DFT results

We ran r2SCAN-D4//ωB97X-D3(BJ) on the gas-phase dissociative electron attachment e⁻ + ZnMe(NiPr2) → ZnMe + NiPr2⁻ (remark: not checked against measurements) and found that its thermodynamic energy threshold E_thr at 0 K is 2.26 eV.
When the gas-phase dissociation AlHMe⁺ → AlH⁺ + CH3 is calculated with ωB97M-V//ωB97X-D3(BJ) (remark: not checked against measurements), the dissociation energy D_0 is 3.59 eV.
When the gas-phase dissociation Zr(SiMe3)Cl3 → ZrCl3 + SiMe3 is calculated with r2SCAN-D4//ωB97X-D3(BJ) (remark: not checked against measurements), the BDE(0 K) is 2.26 eV.
We ran r²SCAN on a free-standing 2.35 nm diameter [100] nanowire of cubic aluminium (Fm-3m) (109 atoms per repeat) and found that its N_broken/N_bulk for bonds no longer than 3.38 Å in the ideal cut is 12 % and its proportion of under-coordinated atoms in the unrelaxed, as-cut geometry is 37 %.
When the reaction Ti(CH3NCH2)(N(CH3)2)* → Ti(N(CH3)2)* + CH3NCH2* on Si-terminated C49-TiSi2(021) (axes a < c < b) is calculated with harmonic transition-state theory on rev-vdW-DF2 (remark: this method missed its lab check on barriers), the log10 of the forward rate constant in s⁻¹ at 200 °C is 4.0, the log10 of the forward rate constant in s⁻¹ at 300 °C is 5.7, the log10 of the forward rate constant in s⁻¹ at 400 °C is 6.9 and the lg(k_rev/s⁻¹) at 300 °C, site-normalised, unit coverages is 5.5.
We ran HSE on interstitial O in a stack of orthorhombic Hf0.5Zr0.5O2 between TiN(111) electrodes with 5.6 more O per nm² (1.5 Å from the electrode's outer plane at interface 2, 6.3×10¹³ per cm²) (remark: one site in one model; the defect moves or rebonds away from this site; run without spin; only its sign was checked against measurements) and found that its electron injection barrier shift (positive = EWF increase) is 0.29 eV.
When an In atom (bonded to 6 O; 2.91 Å from the defect) at interstitial H (charge +1; as a hydroxyl; nearest metals In at 2.5 Å, Ga at 2.6 Å, In at 2.7 Å, In at 2.7 Å and In at 2.8 Å) in a-In–Ga–Zn–O with cation ratio In:Ga:Zn = 3:1:1 is calculated with LAK on r2SCAN geometries (remark: such values missed their lab check, which had only other elements; a learned potential made the glass), the ¹¹⁵In NQCC (C_Q) is -268 MHz.
We ran ωB97M-V/SMD//B3LYP-D4 on aqueous Ge(GeH3)2(OH)-GeH3 (before any attack on the bond shown by the dash) and found that its Wiberg bond index of the Ge–Ge bond to the leaving group is 0.95, its net atomic charge of the germanium centre from intrinsic atomic orbitals is 0.46 e, its partial charge on the leaving germanium from intrinsic atomic orbital analysis is 0.26 e, its HOMO level is -8.948 eV and its energy of the lowest unoccupied molecular orbital (which may be diffuse) is 0.971 eV.